First-principles data

Y3Sb2Se in P-3m1; DFT-PBEsol; elastic modulus C33: 106.7 GPa; elastic modulus C44: 62.15 GPa; Poisson's ratio (Hill): 0.252; vL (polycrystal): 4.559 km s⁻¹; polycrystalline transverse sound velocity: 2.626 km s⁻¹; Debye temperature from elastic constants: 290.3 K
Mg3Ga in R-3m, Si_Ga center (site 1 of 2), 1-in-8 replacement; DFT-PBEsol; energy of substitution: 0.37 eV
SrTiVO5 in C2/c, La_Sr center, 1-in-4 replacement; AM05 (remark: doubtful: it includes the strain energy of another functional's geometry); energy of substitution: -0.36 eV
CaMgGe in Pnma, (100)-oriented surface, film 11.1 angstroms in thickness; DFT-HSE06; theoretical smallest direct gap: 0.415 eV
Ta3MoVSe10 in R3m, neutral Mo_Se center (site 9 of 10), 45-atom supercell; r²SCAN+rVV10; mean outward relaxation of the nearest neighbours around the defect: -0.103 Å; greatest distance moved by any host atom: 0.248 Å
dilithium oxide (Li2O) in P42/mnm, (001)-oriented surface, film 10.7 angstroms in thickness; r²SCAN+D4; surface energy per unit area: 1.37 J/m2
Mg3Au2Zn2 in Cmmm; DFT-PBEsol; density of states within about 0.2 eV of the Fermi energy: 0.276 states/eV per atom; shear modulus (VRH average): 32.26 GPa; VRH-averaged elastic modulus E: 85.50 GPa; Poisson's ratio (Hill): 0.325; vL (polycrystal): 3.852 km s⁻¹; polycrystalline transverse sound velocity: 1.961 km s⁻¹
In2GaBAs4 in Pmm2, S_As center (next to 2 B), 1-in-16 replacement; DFT-PBEsol; energy of substitution: -0.74 eV
MgGaNO in Pca21, (100)-oriented surface, film 8.4 angstroms in thickness; MACE-MPA-0+D3(BJ) (machine-learned potential); surface energy per unit area: 1.73 J/m2
Zr8Bi in I4/mmm, neutral Bi_i center, supercell of 27 atoms, under zirconium-rich conditions; r²SCAN+SOC (remark: doubtful: it includes the strain energy of another functional's geometry); ΔEf: 4.44 eV
Ti2CuH2 in I4/mmm, (100)-oriented surface, film 4.7 angstroms in thickness; HSEsol; density of states within about 0.2 eV of the Fermi energy: 0.490 states/eV per atom
Co2Pd2PtMn4 in C2/m; MACE-MPA-0 (machine-learned potential); polycrystalline transverse sound velocity: 2.484 km s⁻¹; Debye temperature from elastic constants: 343.7 K
Ca2Cr3O8 in C2/m, neutral V_Ca center, 26-atom supercell; DFT-PBEsol; density of states within about 0.4 eV of the Fermi energy: 0.393 states/eV per atom; spin polarization near EF: 99.73 %; total spin moment per cell: 10 μB; max. atomic spin moment ms: 1.713 μB
ordered Mg0.2Hg0.2Zn0.6Te in Cm, neutral V_Zn center (site 2 of 3), 30-atom supercell; r²SCAN+D4; theoretical HOMO-LUMO energy gap ΔEHL: 0.000 eV
Al2TaNbO8 in Cm, neutral He interstitial, 36-atom cell; DFT-PBEsol; theoretical largest energy gap near the Fermi level: 3.672 eV; theoretical HOMO-LUMO energy gap ΔEHL: 3.672 eV
ScNi2Ge3 in Fmmm, Pt_Ni center (5-fold site), 1-in-8 replacement; DFT-PBEsol (remark: doubtful: it relaxed to a cell whose proportions differ from the given one's by over 8%); density of states within about 0.4 eV of the Fermi energy: 0.514 states/eV per atom
Ti6SiC2F6 in P-31m; DFT (LDA) (remark: doubtful: it includes the strain energy of another functional's geometry); E_mix (ref. Ti2CF2 and Ti2SiF2, both P-3m1): 152.1 meV atom⁻¹
Mg8Au3Sn2 in Cmmm, (110)-oriented surface, film 7.6 angstroms in thickness; DFT-HSE06; work function φ: 3.75 eV
Ru3Pt4NiAl4 in Cm, neutral Pt_Al center (next to 4 Pt and 3 Ru), 36-atom cell, chemical potentials of the pure elements; r²SCAN+SOC (remark: doubtful: it includes the strain energy of another functional's geometry); ΔEf: 1.53 eV
Rb3Bi, thin film exposing the (110) face, t ≈ 10 Å, outermost Rb atoms replaced with K; DFT-PBEsol (remark: doubtful); work function φ: 2.79 eV
MgRuO3 in P6322; DFT-r2SCAN; elastic modulus C33: 492.8 GPa; elastic modulus C44: 58.52 GPa; ω_max(Γ) of the simulation cell: 680.5 cm^-1; Poisson's ratio (Hill): 0.282; vL (polycrystal): 6.645 km s⁻¹; polycrystalline transverse sound velocity: 3.659 km s⁻¹
Y2CoAl4Ge2 in I4/mmm, (001)-oriented surface, film 9.7 angstroms in thickness; DFT-HSE06 (remark: doubtful: it includes the strain energy of another functional's geometry); surface energy per unit area: 1.04 J/m2
copper germanium sulphide (Cu2GeS3) in Imm2, (100)-oriented surface, film 7.5 angstroms in thickness; N12; electron affinity χ: 4.78 eV
Y2CuAl3 in P3m1; DFT-PBEsol; B0: 79 GPa
Hf2ZrSn2S10 in Cm, neutral V_S center (site 3 of 10), 30-atom cell, chemical potentials of the pure elements; rVV10 (remark: doubtful: it relaxed to a cell whose proportions differ from the given one's by over 8%); ΔEf: 2.21 eV
Nb2Mo in I4/mmm, (001)-oriented surface, film 19.4 angstroms in thickness; WC (remark: doubtful: it includes the strain energy of another functional's geometry); surface energy per unit area: 2.83 J/m2
MgSc4C2S in P-6m2, (11-20)-oriented surface, film 8.4 angstroms in thickness; DFT-HSE06; density of states within about 0.2 eV of the Fermi energy: 0.338 states/eV per atom
LuSBr in Pmmn, I_S center, 1-in-8 replacement; PET-OMat-S+D3(BJ) (machine-learned potential); energy of substitution: 2.04 eV
Nb4CoPtAl6 in P-3m1; MACE-MPA-0 (machine-learned potential); formation energy per atom: -0.57 eV atom⁻¹
SrNiF6 in R-3m, (11-20)-oriented surface, film 3.6 angstroms in thickness; r²SCAN+rVV10; theoretical smallest direct gap: 2.205 eV
Cu3Al in Pmmn, Ge_Cu center (site 1 of 2), 1-in-24 replacement; HISS; density of states within about 0.4 eV of the Fermi energy: 0.222 states/eV per atom
CsZnInP2 in C2/m, (010)-oriented surface, film 8.3 angstroms in thickness; r²SCAN+D4+SOC (remark: doubtful: it includes the strain energy of another functional's geometry); surface energy per unit area: 0.56 J/m2